DFT results

| Compound | Space group | System | Theory | Average electron effective mass [m_0] |
|---|---|---|---|---|
| CaZn2As2 | No. 164 | on the lattice of CaZn2P2 | GGA-PBEsol | 0.30 |